Calculations on the reaction O-Hf(NEtMe)3* + N2H4 → O-Hf(NEtMe)2(NHNH2)* + HNEtMe (co-reactant's ligand exchange; following O-H* + Hf(NEtMe)4 → O-Hf(NEtMe)3* + HNEtMe; the grafted Hf is bonded to one O and one OH of the surface) on α-cristobalite SiO₂(101) with single silanols (one OH per surface Si) at 4.9 per nm² (1.63 nm² supercell) with RPBE//r2SCAN+rVV10 (remark: r2SCAN+rVV10 missed its lab check on barriers; a barrierless path may exist; a higher saddle may lie on the way; a lower path may exist; other bonds change too) yield a backward barrier from the adsorbed products of 1.44 eV.
Calculations on the surface reaction AlClI₂_ads → AlClI_ads + I_ads on Al₃Sc(111), Al/Sc termination with rev-vdW-DF2 yield an Al-I bond length in the transition state (breaking bond) of 3.40 angstrom, a transition-state imaginary-mode wavenumber with immobile slab atoms, sign dropped of 64 1/cm, a net atomic Bader charges summed over the adsorbate in the transition state of -1.17 e and a ZPE correction to the forward barrier of -0.01 eV.